Simulation summary

| Crystal | Symmetry | Case | Method | Remark | Result |
|---|---|---|---|---|---|
| SnCu<sub>8</sub> | I4/mmm | slab: large | r²SCAN | −0.42 eV on another face | adsorption energy of H by r2SCAN -0.19 eV |
| Pt<sub>4</sub>Ni<sub>7</sub>Te (0 0 1) surface | I4/mmm | - | r²SCAN | - | adsorption energy of H by r2SCAN 0.08 eV; adsorption energy of CO by r2SCAN -0.05 eV; adsorption energy of H less that of CO by r2SCAN 0.13 eV |
| Pd<sub>6</sub>WTi (1 1 2) surface | P4/mmm | slab: large | r²SCAN | - | adsorption energy of H by r2SCAN -0.70 eV; adsorption energy of N by r2SCAN -1.25 eV; adsorption energy of H less that of N by r2SCAN 0.56 eV |
| HgAuRe<sub>2</sub>Ti<sub>3</sub> (0 1 0) surface | Cmmm | slab: large | r²SCAN | - | adsorption energy of H by r2SCAN 0.08 eV |